Simulation summary

Crystal  Space group  Case  Theory  Remark  Result  observed
hexagonal Mg1 Rh6 Si4  P-6m2, no. 187  Sb_Si center (9-fold site), substituted fraction x = 1/12  PBEsol  -  density of states N(E) averaged over approximately EF ± 0.4 eV 0.377 states/eV per atom  -
tetragonal S4 Se1 Sn4  I4/m, no. 87  -  PBEsol  -  density of states N(E) averaged over approximately EF ± 0.4 eV 0.397 states/eV per atom; mixing enthalpy with respect to I4/m Sn4S5 and I4/m Sn4Se5 -0.620 meV atom⁻¹  -
monoclinic Mn1 O8 V3 Zn2  C2/m, no. 12  neutral v_V center (site 1 of 2), 28 atoms per supercell, pure elements as reference  PBEsol  -  ΔEf 2.70 eV  -
monoclinic Al12 Sr1  C2/m, no. 12  Ge_Al center (site 3 of 3), substituted fraction x = 1/24  r2SCAN  -  a-axis length 10.78 Å; b-axis length 9.370 Å; lattice parameter c 5.377 Å; average distance from the impurity site to the 10 nearest atoms 2.898 Å; ΔV/V (per-atom volumes) 0.260 %  -
orthorhombic Ba2 Cu1 Ge4 Pt3  C222, no. 21  Ni_Pt center (4-fold site), substituted fraction x = 1/9  PBEsol  -  density of states N(E) averaged over approximately EF ± 0.4 eV 0.515 states/eV per atom  -
Rb2KRhCl6  P-3m1  neutral H interstitial, 30-atom cell  PBEsol  -  cell spin magnetic moment 1 Bohr magnetons; largest atomic spin magnetic moment 0.639 Bohr magnetons  -
MnFeAs  P-62m  -  r2SCAN+rVV10  -  net magnetization 1.60 μ_B/atom  -
tetragonal Mg2 Si1 Te4  I-42m, no. 121  neutral V_Mg center, supercell of 56 atoms  r2SCAN  -  mean outward relaxation of the nearest neighbours around the defect -0.266 Å; displacement d_max of the most displaced host atom 0.293 Å  -
BaSi2-type BaGe2  -  Sr_Ba center (9-fold site), substituted fraction x = 1/16  HSE06  -  calculated widest band gap in the vicinity of the Fermi level 1.096 eV; calculated energy gap between occupied and unoccupied states 1.096 eV  undoped BaGe2 (orthorhombic, Pnma): band gap = 1.0 eV
tetragonal Ge2 Ni1 Zr1  P4/nmm, no. 129  Ti_Zr center, substituted fraction x = 1/8  HISS  -  density of states N(E) averaged over approximately EF ± 0.4 eV 0.404 states/eV per atom  -
monoclinic As2 Bi1 Ga5 In1 Sb3  Pm, no. 6  -  SCAN0  doubtful: it includes the strain energy of another functional's geometry  mixing enthalpy with respect to Pmm2 InGa5Sb3As3 and Pmm2 InGa5Sb3Bi3 9.710 meV atom⁻¹  -
Pd5Au  C2/m  (010) surface, 8.3 Å film  PBEsol  doubtful  density of states N(E) averaged over approximately EF ± 0.2 eV 1.953 states/eV per atom  -
monoclinic Al3 Ga1 N3 P1  Cm, no. 8  neutral V_N center (site 6 of 6), 32 atoms per supercell, pure elements as reference  HSE06  doubtful: it includes the strain energy of another functional's geometry  ΔEf 5.05 eV  -
monoclinic Au1 Li1 S2(110)  C2/m, no. 12  thickness t = 12.6 Å  PBEsol  -  IP 5.36 eV  -
monoclinic As1 Mg1 P1 Si1  Cc, no. 9  -  PBEsol  -  average electron effective mass 0.35 mₑ  -
orthorhombic Co1 Cu1 Mg1 O4  Imma, no. 74  neutral V_Co center, supercell of 28 atoms  r2SCAN  doubtful: the moment doesn't fit the electron count, so bands are partly filled on this k-mesh  cell spin magnetic moment 10.13 Bohr magnetons; largest atomic spin magnetic moment 0.994 Bohr magnetons  -
W3ReSe8  Imm2  S substituting for Se (site 4 of 4), 1 in 16  HSE06  -  density of states N(E) averaged over approximately EF ± 0.4 eV 0.118 states/eV per atom  -
tetragonal Cu1 Rh1 Ti1(110)  I4mm, no. 107  thickness t = 8.9 Å  HSE03  -  density of states N(E) averaged over approximately EF ± 0.2 eV 0.572 states/eV per atom  -
Nb6Zr2VCr3  Cmmm  -  r2SCAN  -  density of states N(E) averaged over approximately EF ± 0.4 eV 1.149 states/eV per atom; arithmetic mean of the Voigt and Reuss shear moduli 21.93 GPa; E_VRH 62.89 GPa; Γ-point frequency of the computational cell's topmost phonon branch 261.0 1/cm; mixing enthalpy with respect to P4/mmm Nb2VCr and P4/mmm Nb2ZrCr 39.44 meV atom⁻¹; Voigt-Reuss-Hill Poisson ratio ν_VRH 0.434  -
trigonal La3 P2 S1(11-20)  P-3m1, no. 164  thickness t = 10.5 Å  r2SCAN+SOC  -  WF 2.67 eV  -
MgCu2SiS2Te2  Fmm2  -  PBEsol  -  average electron effective mass 0.23 mₑ  -
orthorhombic Cu1 Ge1 N1 O1(010)  Pmc21, no. 26  thickness t = 20.2 Å  PBEsol  -  electron affinity 5.08 eV  -
hexagonal Ge2 Pd6 S1  P-62m, no. 189  -  PET-OMat-S (machine-learned potential)  without LO-TO splitting  highest optical phonon frequency at Γ 238 1/cm  -
monoclinic Cd3 S3 Se1 Zn1  Cm, no. 8  -  SevenNet-l3i5+D3(BJ) (machine-learned potential)  -  ΔEf -0.67 eV atom⁻¹  -